DFT results

## Nb₄CO₃ in Pmmm, #47
SevenNet-0 (machine-learned potential) results
average volume per atom: 11.6 A^3/atom

## ZnHfP2 in R3m, at 4 GPa
PET-MAD-S 1.6 (machine-learned potential) results
average volume per atom: 21.4 A^3/atom

## Fe5Pd5B2 in F-43m
DFT-PBE results
average volume per atom: 12.4 A^3/atom

## ordered Hf₀.₅Zr₀.₅S₂ in P3̄m1, #164, at 2 GPa
PBE+D3(BJ) results
average volume per atom: 20.6 A^3/atom

## AgSn₂ in P6/mmm, #191, at 6 GPa
DFT-PBE results
average volume per atom: 22.7 A^3/atom

## LaB12Pb in P4/mmm, -1% biaxial strain in the (001) plane
DFT-PBEsol results
average volume per atom: 10.1 A^3/atom

## MnCoPtNi in Pmm2, #25, +1% biaxial strain in the (100) plane
DFT-PBEsol results
average volume per atom: 12.4 A^3/atom

## TiCo₆Ge₆ in P6/mmm, #191
DFT-PBEsol results
average volume per atom: 12.5 A^3/atom